Simulation summary

PBEsol on r²SCAN geometries run on amorphous HfO2 between TiN(001) electrodes with 5.2 more O per nm², Ti vacancy (in the electrode's outer plane; nearest its centre are Ti at 1.6 Å, O at 1.7 Å and N at 2.2 Å) in a stack (remark: atoms' shifts narrowly missed their lab check; one small model of the interface; the stack has a lower, rebuilt form; atoms move off their sites) finished: initial-state Ti 2p binding-energy shift caused by the defect (one atom 1.6 Å from the defect's centre) = -0.55 eV, initial-state O 1s binding-energy shift caused by the defect (one atom 1.7 Å from the defect's centre) = -0.21 eV, initial-state N 1s binding-energy shift caused by the defect (one atom 2.2 Å from the defect's centre) = -0.62 eV, initial-state N 1s binding-energy shift caused by the defect (one atom 2.3 Å from the defect's centre, the 3rd highest in value of 3 sorts there) = -0.59 eV, initial-state N 1s binding-energy shift caused by the defect (one atom 2.3 Å from the defect's centre, the 2nd highest in value of 3 sorts there) = -0.44 eV, initial-state N 1s binding-energy shift caused by the defect (one atom 2.3 Å from the defect's centre, the highest in value of 3 sorts there) = -0.38 eV